Calculated properties

sodium lithium hydride (NaLiH2) (P4/mmm); PBEsol; single-crystal elastic constant C13 13.30 GPa; single-crystal elastic constant C33 63.82 GPa; single-crystal elastic constant C44 29.98 GPa; Voigt-Reuss-Hill Poisson ratio ν_VRH 0.147; longitudinal sound speed in the polycrystalline material 7.478 km s⁻¹; vt (polycrystal) 4.812 km s⁻¹